Calculated properties

iridium (111) deposited on hafnium oxide (110) (polar orthorhombic hafnia structure)
functional: r2SCAN+rVV10
remark: this method failed a lab check: a work of adhesion's change between two substrates
work of separation (WoS): 1.90 J m-2
work of adhesion (limited to the metal's work of cohesion): 1.90 J m-2
wetting angle θ: 110 degrees

LiC (101) (Immm) on a 4H silicon carbide (101̄0) substrate
functional: r2SCAN+rVV10
work of interfacial separation: 1.26 J m-2
shortest nearest-neighbour distance across the interface: 1.38 angstrom
dipole potential step across the interface: -2.06 eV

titanium carbide (100) (Fm3̄m) deposited on IGZO (112̄0) (R3m)
functional: r2SCAN+rVV10 with HSE06 band edges
remark: this method failed a lab check: a barrier's change between two metals on one substrate
electron injection barrier: 0.566 eV
hole injection barrier: 2.42 eV

R-3 MgPSe3(0001) on I4/mmm Ca4Sb2O(001)
functional: r2SCAN+rVV10 with HSE06 band edges
valence band offset ΔEv (positive if lower in Ca₄Sb₂O): -2.54 eV
conduction band offset ΔEc (positive if lower in Ca₄Sb₂O): -0.903 eV

I4/mmm VNi3(001) on I41/amd In2S3(001)
functional: r2SCAN+rVV10
shortest nearest-neighbour distance across the interface: 2.20 angstrom
dipole potential step across the interface: -0.314 eV

tin diselenide/bismuth oxybromide bilayer
functional: r2SCAN+rVV10
binding energy between the layers: 11.5 meV/Å²
separation between the two sheets: 3.48 angstrom
interlayer dipole step: 0.0536 eV

Fm-3m Xe(100) on Cmce P(010)
functional: r2SCAN+rVV10 with HSE06 band edges
valence band offset ΔEv (positive if lower in P): -3.36 eV
conduction band offset ΔEc (positive if lower in P): 3.22 eV

copper (111) (Fm3̄m) on a terbium monotelluride (100) (Fm3̄m) substrate
functional: r2SCAN+rVV10
work of interfacial separation: 1.64 J m-2
shortest nearest-neighbour distance across the interface: 2.74 angstrom
CPD: 1.55 eV

titanium nitride (100) (Fm3̄m) deposited on Cu₂HgGeS₄ (110) (I4̄2m)
functional: r2SCAN+rVV10 with HSE06 band edges
remark: this method failed a lab check: a barrier's change between two metals on one substrate
electron injection barrier: 0.530 eV
hole injection barrier: 0.553 eV

pentamolybdenum trisilicide (110) (I4/mcm) on a Ba₂ZnSb₂ (010) (Ibam) substrate
functional: r2SCAN+rVV10
remark: this method failed a lab check: work of separation
work of interfacial separation: 1.42 J m-2

silver hexafluoroantimonate (100) (Ia3̄) on top of strontium selenide (100) (Fm3̄m)
functional: r2SCAN+rVV10 with HSE06 band edges
valence band offset ΔEv (positive if lower in SrSe): -2.86 eV
conduction band offset ΔEc (positive if lower in SrSe): -2.46 eV

I222 Ag2BaSnS4(001) on Fd-3m C(100)
functional: r2SCAN+rVV10 with HSE06 band edges
valence band offset ΔEv (positive if lower in C): 1.02 eV
conduction band offset ΔEc (positive if lower in C): -2.96 eV

Pnma BaI2(101) on P2/c InTaO4(010)
functional: r2SCAN+rVV10 with HSE06 band edges
valence band offset ΔEv (positive if lower in InTaO₄): 1.10 eV
conduction band offset ΔEc (positive if lower in InTaO₄): -0.367 eV

Y2Ni3B6 [Cmmm]
functional: r2SCAN
heat of formation: -0.61 eV/atom

lithium bromide (110) (Fm3̄m) on an indium monoselenide (0001) (P6̄m2) substrate
functional: r2SCAN+rVV10
work of interfacial separation: 0.166 J m-2
shortest nearest-neighbour distance across the interface: 3.53 angstrom
dipole potential step across the interface: 0.154 eV

tin selenide (100) (Pnma) on a germanium telluride (110) (Fm3̄m) substrate
functional: r2SCAN+rVV10
work of interfacial separation: 0.383 J m-2
shortest nearest-neighbour distance across the interface: 3.30 angstrom
dipole potential step across the interface: -0.124 eV